{"formula": "GaAl₃P₂As₂", "sg": "Amm2", "case": "-2.4% biaxial strain in the (010) plane", "xc": "r2SCAN", "energy relative to the unstrained cell [meV/atom]": 13.92, "mean in-plane stress, positive in tension [GPa]": -4.366}